First-principles data

When Sr2MgSi2O7 (P-421m) is measured, the formation enthalpy is -921.74 kcal/mol (298 K). When melilite-type strontium magnesium disilicate is calculated with r2SCAN, the energy of formation is -3.2 eV per atom. We ran optB86b-vdW on IrSeI in C2/m, #12 and found that its net moment is 0.0 μB per atom. We ran HSE06 on RbClF4 in I4/mcm and found that its calculated least direct gap is 5.63 eV. We ran r2SCAN on CsGaH2 in Cmcm and found that its volume is 23 Å³ per atom.